Calculated properties

Crystal, Space group, Case, Method, Result
rhombohedral HgMgC₂O₆, #148, -, MACE-MPA-0 (machine-learned potential), bulk modulus 97 GPa
monoclinic Pb₃Zr₂TiO₉, #6, -1.6% biaxial strain in the (010) plane, MACE-MPA-0 (machine-learned potential), volume 14.4 Å³ per atom